{"compound": "Ti3RuCoCu intermetallic", "space_group": "P4mm, no. 99", "system": "substitutional vanadium on the titanium site (next to 4 Co, 4 Ru and 6 Ti), 1 of 12 replaced", "method": "GGA-PBEsol", "lattice constant a [Å]": 2.996, "lattice constant c [Å]": 9.026, "mean distance from the doped site to its 14 nearest neighbours [Å]": 2.743, "change in volume per atom [%]": -0.626}
{"compound": "Mo2NbSe4Te2", "system": "neutral tellurium antisite on the selenium site (TeSe) (next to 2 Mo and 1 Nb) in a sheet, 27-atom simulation cell", "method": "HSE", "remark": "doubtful", "work function [eV]": 5.36}
{"compound": "dititanium carbide (Ti2C)", "space_group": "I4_1/amd, no. 141", "system": "substitutional nitrogen on the carbon site (NC), 1 of 8 replaced", "method": "r²SCAN", "density of states within about 0.4 eV of the Fermi level [states/eV per atom]": 0.499}
{"compound": "WPt2Ni2 intermetallic", "space_group": "C2/m, no. 12", "method": "HSEsol", "density of states within about 0.4 eV of the Fermi level [states/eV per atom]": 0.509}
{"compound": "TaCr2 intermetallic", "space_group": "Fd-3m, no. 227", "system": "substitutional gold on the tantalum site (AuTa), 1 of 8 replaced", "method": "r²SCAN", "substitution energy [eV]": 1.24}
{"compound": "yttrium platinum phosphide Y2Pt6P", "space_group": "R-3m, no. 166", "method": "GGA-PBEsol", "density of states within about 0.2 eV of the Fermi level [states/eV per atom]": 0.319, "shear modulus (Hill average) [GPa]": 70.57, "Young's modulus (Hill average) [GPa]": 189.0, "elastic constant C11 [GPa]": 306.8, "elastic constant C12 [GPa]": 129.9, "elastic constant C13 [GPa]": 149.5}
{"compound": "SnCsFBr2(010) slab", "space_group": "P2_1/m, no. 11", "system": "t_film = 10.9 Å", "method": "HSE", "ionization potential [eV]": 5.48}
{"compound": "Tl4Br3At", "space_group": "Cmmm, no. 65", "method": "HSE", "computed widest gap near the Fermi level [eV]": 2.615, "computed gap between filled and empty levels [eV]": 2.615}
{"compound": "Ge3Bi10Se2Te21", "space_group": "Cm, no. 8", "system": "middle pair", "method": "LDA", "remark": "doubtful: it includes the strain energy of another functional's geometry", "interaction energy of the pair (negative for attraction) [eV]": -0.434}
{"compound": "silver telluride Ag3Te2", "space_group": "P2, no. 3", "method": "r²SCAN+rVV10", "density of states within about 0.4 eV of the Fermi level [states/eV per atom]": 0.472}
{"compound": "WSi", "space_group": "P4/nmm", "system": "(110) surface, 11.2 Å film", "method": "GGA-PBEsol", "work function [eV]": 4.59}
{"compound": "Nb4GaC2P", "space_group": "P-6m2", "system": "(11-20) surface, 4.8 Å film", "method": "r²SCAN", "mean distance to the nearest neighbour [Å]": 2.228, "distance between the film's outermost nuclei [Å]": 3.780, "shortest distance between two atoms [Å]": 2.062}
{"compound": "Ti3TaMo8", "space_group": "Immm", "system": "Cr substituting for Mo (next to 9 Mo, 2 Ta and 3 Ti), 1 in 24", "method": "r²SCAN+rVV10", "substitution energy [eV]": 0.71}
{"compound": "In4FeRu3Ga4", "space_group": "Imm2", "method": "PET-OMat-S (machine-learned potential)", "formation energy [eV/atom]": 0.02}
{"compound": "ScSr2O3F(100) slab", "space_group": "P4/nmm, no. 129", "system": "t_film = 8.0 Å", "method": "SevenNet-0 (machine-learned potential)", "surface energy [J/m2]": 0.71}
{"compound": "BaRh6Ge4", "space_group": "P-6m2", "system": "neutral Ge vacancy (10-fold site), 33-atom cell, from the pure elements", "method": "r²SCAN+D3(BJ)-ATM", "formation energy [eV]": 3.28}